Simulation summary

wurtzite mercuric telluride, on the lattice of CdTe by PBEsol → average nearest-neighbor distance ⟨d_NN⟩ 2.814 Å, average distance from the Hg site to its 4 nearest neighbors 2.816 Å
orthorhombic strontium magnesium tetrafluoride (space group Cmc2₁, orthorhombic), -2% biaxial strain in the (001) plane by PBE+D4 → electron effective mass m* 0.54 m₀
monoclinic H₄MnO₂Br₂ (space group C2/m, monoclinic), +3% uniaxial strain along [010] by HSE06 (remark: not the ground state) → calculated band-gap energy 4.46 eV
trigonal ordered ReS₁.₅Se₀.₅ (space group P3m1, trigonal) by optB88-vdW → heat of formation -0.39 eV atom⁻¹